CrB-type scandium monosilicide, substitutional titanium on the scandium site ($\mathrm{Ti_{Sc}}$), 1 out of 14 | MACE-MPA-0 (machine-learned potential) | substitution energy 0.51 eV
VGe$_{2}$O$_{6}$(001) slab (C2/c), t$_{film}$ = 5.2 Å | DFT-HSE06 | net moment 0.11 μB/atom
Rb$_{2}$WF$_{4}$Cl$_{2}$ (C2/m) | DFT-PBEsol (remark: without LO-TO splitting) | top optical phonon 595 cm-1
ScAgZn$_{2}$ (F-43m) | HSE03 | density of states within about 0.2 eV of the Fermi level 0.347 states/eV per atom | mean Fermi velocity 6.845 10⁵ m/s
MgHfAs$_{2}$ (R-3m) | PET-OMat-S (machine-learned potential) | elastic constant C44 43.47 GPa | Poisson's ratio (Hill average) 0.258 | longitudinal speed of sound in a polycrystal 4.433 km/s | transverse speed of sound in a polycrystal 2.533 km/s | elastic Debye temperature 304.5 K
tantalum disulfide (TaS$_{2}$), substitutional arsenic on the sulfur site ($\mathrm{As_{S}}$) in a sheet, x_As = 12.5% | DFT-r2SCAN | height between the outermost atoms 3.363 Å | mean distance from the doped site to its 3 nearest neighbours 2.591 Å | change in area per atom 0.952 %
Ti$_{6}$PdAu (Pm-3), neutral titanium vacancy ($\mathrm{V_{Ti}}$), 32-site supercell, all Δμ = 0 relative to the elemental phases | r2SCAN+SOC (remark: doubtful: it includes the strain energy of another functional's geometry) | defect formation energy 2.46 eV
Zr$_{4}$Co (Ibam) | GAM (remark: doubtful: it includes the strain energy of another functional's geometry) | energy of formation 0.01 eV/atom